YBiV2O8 (I-4m2)
functional: LDA
remark: doubtful: it includes the strain energy of another functional's geometry
energy of mixing from BiVO4 and YVO4 in the I41/amd structure: 6.223 meV/atom